First-principles data

Q: What does HSE06@PBE give for AgLuS₂ in No. 141 ((100) biaxial strain, ε = -0.8%)?
A: The calculated band gap Eg is 1.77 eV.